- PrZn5 (space group P6/mmm): r²SCAN formation energy -0.35 eV per atom
- MgIn2Te4 (space group I-4): a thermal average over PBEsol's bands (fitted to HSE06's, with spin-orbit coupling) holes' conductivity mass on HSE06's bands 0.676 mₑ
- orthorhombic Zr-Zn-Ga compound Zr4ZnGa3 (space group Pmm2, orthorhombic): isotropic Eliashberg theory in r2SCAN superconducting temperature by isotropic Eliashberg theory in r2SCAN 0.3 K
- trigonal magnesium zinc telluride MgZn4Te5 (space group P3m1, trigonal), temperature: 300, mass of: Mg, mass: 65.4: Boltzmann equation in r2SCAN+rVV10, with Mg's mass set to 65.4 mean lattice thermal conductivity at 300 K by the Boltzmann equation in r2SCAN, with one element's mass changed 9.84 W/(m K), lattice thermal conductivity in its best direction at 300 K by the Boltzmann equation in r2SCAN, with one element's mass changed 11.23 W/(m K), lattice thermal conductivity in its worst direction at 300 K by the Boltzmann equation in r2SCAN, with one element's mass changed 7.07 W/(m K), ratio of the best direction's lattice thermal conductivity to the worst's at 300 K by the Boltzmann equation in r2SCAN, with one element's mass changed 1.59, mean lattice thermal conductivity with one isotope of each element at 300 K by the Boltzmann equation in r2SCAN, with one element's mass changed 10.19 W/(m K), mean width of the phonons, as a share of their frequency, at 300 K by the Boltzmann equation in r2SCAN, with one element's mass changed 1.09 %
- hcp Gd (space group P6_3/mmc, hexagonal): r²SCAN bulk modulus 38 GPa [expt.: bulk modulus = 37.9 GPa (α, 298 K)]
- rhombohedral AsIn3Se3 (space group R3m, rhombohedral), (0001) facet: r2SCAN+rVV10 surface energy 0.32 J/m²
- monoclinic CdCu2GeS3Se (space group Cm, monoclinic): r²SCAN lattice thermal conductivity along a at 300 K by the Boltzmann equation in r2SCAN 4.78 W/(m K), lattice thermal conductivity along b at 300 K by the Boltzmann equation in r2SCAN 4.48 W/(m K), lattice thermal conductivity along c at 300 K by the Boltzmann equation in r2SCAN 3.91 W/(m K), free path beyond which half of the heat is carried at 300 K by the Boltzmann equation in r2SCAN 130.7 nm, mean lattice thermal conductivity with one isotope of each element at 300 K by the Boltzmann equation in r2SCAN 4.24 W/(m K), share of the heat-carrying phonons' scattering that is by four-phonon collisions at 300 K by the Boltzmann equation in r2SCAN 15.3 %
- orthorhombic Fe-Al compound FeAl6 (space group Cmcm, orthorhombic): r²SCAN phonon-limited resistivity at 300 K along the best direction in r2SCAN 26.02 μΩ cm
- orthorhombic lanthanum palladium germanide La3Pd7Ge4 (space group Immm, orthorhombic): r²SCAN net magnetic moment 0.00 μB per atom
- tetragonal magnesium mercury cadmium telluride MgHgCd2Te4 (space group I-42m, tetragonal): r2SCAN+rVV10 bulk modulus 42 GPa
- tetragonal magnesium mercury cadmium telluride MgHg2Cd2Te5 (space group I-4m2, tetragonal): r2SCAN+rVV10 with independent particles and G0W0's gap spread of the onset of absorption between polarisations 0.07 eV, electronic permittivity by independent particles 8.10, limiting solar efficiency of a film 30 nm thick 11.8 %, absorption coefficient at 589 nm 10.64 per μm
- BiNiSe (space group F-43m): r2SCAN+rVV10 formation energy 0.03 eV per atom